Compound & Space group & System & Method & Remark & Result & experiment \\
\hline
FeSi-type AlPd & - & Cu-on-Pd substitution, 1 of 16 replaced & OFR2 & - & D(E) averaged from about 0.4 eV below to about 0.4 eV above E$_{F}$ 0.225 states/eV per atom & - \\
Pd2CuAl3 & P-3m1 & (11-20) surface, 8.5 Å film & GGA-PBEsol & - & surface formation energy 1.36 J/m² & - \\
B$_{5}$P$_{2}$AsBiSb & P1 & - & rSCAN & doubtful: it includes the strain energy of another functional's geometry & formation energy from the elements 0.08 eV atom⁻¹ & - \\
ordered Ca$_{2}$NCl$_{0.5}$I$_{0.5}$ & R$\bar{3}$m & (11$\bar{2}$0) surface plane, 3.7 Å thick & r2SCAN+SOC & doubtful: it includes the strain energy of another functional's geometry & surface formation energy 0.57 J/m² & - \\
PtRh$_{2}$Mg & P4/mmm & neutral Pt monovacancy, supercell size: 32 atoms, reference: pure elements & HSE & doubtful: it includes the strain energy of another functional's geometry & E$_{form}$ 2.98 eV & - \\
Cs2SeS2 & Cmc21 & neutral Se vacancy, 40-atom cell, from the pure elements & GGA-PBEsol & - & E$_{form}$ 0.83 eV & - \\
V$_{2}$Ti$_{4}$C$_{3}$N$_{3}$ & P3m1 & neutral C self-interstitial, 48 atoms/cell & GGA-PBEsol & - & D(E) averaged from about 0.4 eV below to about 0.4 eV above E$_{F}$ 0.410 states/eV per atom & - \\
NpP & Fm$\bar{3}$m & Ta-on-Np substitution, 1 of 16 replaced & r²SCAN & doubtful: it includes the strain energy of another functional's geometry & substitutional energy 1.57 eV & - \\
Al$_{2}$La$_{6}$NO & Fm$\bar{3}$m & Zn-on-Al substitution, 1 of 8 replaced & r²SCAN & - & D(E) averaged from about 0.4 eV below to about 0.4 eV above E$_{F}$ 0.559 states/eV per atom & - \\
Ti$_{5}$Te & Cmmm & neutral O in an interstitial position, 36-atom host supercell, Ti-rich regime & GGA-PBEsol & - & E$_{form}$ -5.43 eV & - \\
BaAu2BiSb & P4/nmm & (100) surface, 7.4 Å film & SOGGA & - & D(E) averaged from about 0.2 eV below to about 0.2 eV above E$_{F}$ 0.427 states/eV per atom & - \\
Ca$_{2}$LiNSe & P4/mmm & C-on-N substitution, 1 of 8 replaced & r²SCAN & - & cell parameter a 4.810 Å; c-axis lattice parameter 4.025 Å; doped-site bond distance d$_{avg}$, averaged over the 2 nearest neighbours 2.101 Å; change in cell volume per atom 1.041 % & - \\
Sn$_{2}$Cd$_{2}$MgSe$_{5}$ & R3m & (11$\bar{2}$0) surface plane, 8.1 Å thick & r²SCAN & doubtful: it includes the strain energy of another functional's geometry & surface formation energy 0.30 J/m² & - \\
Al$_{3}$CuRu$_{2}$ & Pmma & - & PET-OMAD-S (machine-learned potential) & - & atomic volume 13.1 Å³/atom & - \\
CoScBN & P4/nmm & - & PET-OMat-S (machine-learned potential) & - & G$_{VRH}$ 114.0 GPa; E$_{VRH}$ 289.2 GPa; stiffness matrix element C11 317.8 GPa; stiffness matrix element C12 126.8 GPa; stiffness matrix element C13 152.0 GPa; stiffness matrix element C33 394.6 GPa & - \\
InAg$_{12}$Au$_{3}$ & P4/mmm & - & r²SCAN & - & cell parameter a 4.143 Å; c-axis lattice parameter 16.38 Å & - \\
monazite-type CaSO4 & P21/c & neutral O vacancy (site 1 of 4), 24-atom cell, from the pure elements & GGA-PBEsol & - & E$_{form}$ 3.11 eV & - \\
InGa4PAs4 & R3m & (11-20) surface, 6.0 Å film & GGA-PBEsol & - & valence band maximum below the vacuum level 5.08 eV & - \\
B-Nb2O5 & C2/c & Ca substituting for Nb, 1 in 8 & r2SCAN50 & doubtful & computed widest gap in the density of states around E$_{F}$ 5.880 eV & undoped Nb2O5 (orthorhombic, Pbam): band gap 3.5 eV \\
Ir2AuZn3 & P2/m & - & PET-OMAD-S (machine-learned potential) & - & compression modulus 193 GPa & - \\
HfZrTiPdNi3As4 & P1 & neutral As vacancy (7-fold site), 33-atom cell, from the pure elements & r²SCAN & - & E$_{form}$ 3.89 eV & - \\
Nb$_{2}$CSi & P6$_{3}$/mmc & vanadium-on-Nb substitution, 1 of 16 replaced & PET-OMat-S (machine-learned potential) & - & substitutional energy 0.15 eV & - \\
Y2Rh2In & Immm & (010) surface, 8.7 Å film & HSE & - & D(E) averaged from about 0.2 eV below to about 0.2 eV above E$_{F}$ 0.519 states/eV per atom & - \\
Ag$_{2}$AuSiSe$_{4}$ & I$\bar{4}$2m & (100) surface plane, 14.4 Å thick & r2SCAN+SOC & doubtful: it includes the strain energy of another functional's geometry & surface formation energy 0.28 J/m² & - \\